First-principles data

Calculations on N on O's site in BaAl(BO3)F2 [P-62c] (in the growth that favours it most) with r2SCAN with HSE06 band edges yield a formation energy with Fermi level in mid gap of 2.33 eV.

With r2SCAN with HSE06 band edges, we obtain for La on Sr's site in SrSiO3 [Pm-3m] (in the growth that favours it most) a formation energy with Fermi level in mid gap of -1.15 eV.

With r2SCAN with HSE06 band edges, we obtain for C on N's site in NaPO3NH3 [P63] (in equilibrium with the phases into which the crystal would decompose) a formation energy with Fermi level in mid gap of 1.46 eV.

With r2SCAN with HSE06 band edges, we obtain for a hafnium vacancy (V<sub>Hf</sub>) in triclinic Hf<sub>7</sub>ZrO<sub>16</sub> [P-1, No. 2] (Wyckoff 2i, x = 0.33, y = 0.09, z = 0.97, growth conditions giving the defect its lowest formation energy) a formation energy with Fermi level in mid gap of 2.68 eV.

With r2SCAN with HSE06 band edges, we obtain for hydrogen at an interstitial site (H<sub>i</sub>) in orthorhombic calcium ethanedioate [Pmna, No. 53] (growth conditions most conducive to defect formation) a formation energy with Fermi level in mid gap of 1.19 eV.

With r2SCAN with HSE06 band edges, we obtain for F vacancy in La(CO3)F [P-62m] (site 1a at 0 0 0, in the growth that favours it most) (remark: The perfect crystal gains by a distortion that a defect or a carrier set off in another calculation, so it is probably unstable at 0 K, and these numbers are for the undistorted form; From another starting structure this defect rearranged the whole cell, so a lower form exists, its energies are upper limits, and its levels may be wrong) a formation energy with Fermi level in mid gap of 0.83 eV.

With r2SCAN+rVV10 with HSE06 band edges, we obtain for a tellurium-on-cadmium antisite (Te<sub>Cd</sub>) in tetragonal CdZnTe<sub>2</sub> [I-42d, No. 122] (growth conditions most conducive to defect formation) a formation energy with Fermi level in mid gap of 1.51 eV.

Calculations on a substitutional lithium impurity at the magnesium site (Li<sub>Mg</sub>) in tetragonal MgZn<sub>3</sub>S<sub>4</sub> [I-42m, No. 121] (growth conditions most conducive to defect formation) with r2SCAN with HSE06 band edges yield a formation energy with Fermi level in mid gap of -0.12 eV.